{"formula": "B1 MgO", "case": "B–F defect pair (B(Mg)–F(O)), charge +1, spin 1/2, about Cs symmetry, nucleus: F with 5 Mg at 2.00 to 2.20 Å, part of the defect, 2.75 Å from the atom with the most spin", "xc": "r²SCAN on HSE06 geometries", "remark": "in a test radical the isotropic part was over 25% off the all-electron value", "isotropic ¹⁹F hyperfine coupling constant [MHz]": 380, "anisotropic ¹⁹F hyperfine constant b (A∥ = a + 2b) [MHz]": 30.1}
{"formula": "monoclinic O₂Zr", "sg": "P2₁/c, #14", "case": "Al–F defect pair (Al(Zr)–Fᵢ), charge -1, spin 1/2, about C1 symmetry, nucleus: F with 3 Zr at 2.15 to 2.64 Å and 3 O at 2.40 to 2.44 Å, part of the defect, 2.4 Å from the atom with the most spin", "xc": "DD-PBE0 on HSE06 geometries", "remark": "this charge is never the stable one", "isotropic ¹⁹F hyperfine coupling constant [MHz]": -6.15, "anisotropic ¹⁹F hyperfine constant b (A∥ = a + 2b) [MHz]": -2.87, "spin density integrated over the atom's Voronoi cell [electrons]": 0.000}